Calculated properties

baddeleyite-type hafnium oxide, substitutional Os on the Hf site, charge +3, spin 1/2, about C1 symmetry, nucleus: Os with 7 O at 1.83 to 2.16 Å, part of the defect and with the most spin by DD-PBE0 on HSE06 geometries (remark: transition-metal guests' couplings missed their lab check; the orbital term is left out, and may be large; the isotropic part lacks core polarization) -> Os-189 anisotropic HFCC b (A∥ = a + 2b) 79.4 MHz
alpha-quartz silica (space group P3$_2$21), substitutional Os on the Si site, charge +2, spin 1, about C2 symmetry, nucleus: Os with 4 O at 1.77 to 1.78 Å, part of the defect and with the most spin by HSE (remark: transition-metal guests' couplings missed their lab check; the ground state is unsure; the orbital term is left out, and may be large; the isotropic part lacks core polarization; in a test radical the isotropic part was over 25% off the all-electron value) -> Os-189 anisotropic HFCC b (A∥ = a + 2b) -10.7 MHz